First-principles data

| formula | case | functional | remark | mean bond angle at the anions that join octahedra [degrees] | largest deviation of a cell angle from 90° [degrees] |
|---|---|---|---|---|---|
| perovskite-type PbSnO3 | fully optimized at 0 GPa, space group R3c, pseudocubic axes chosen so that a ≤ b ≤ c | GGA-PBEsol | not checked against measurements | 159.6 | 0.2 |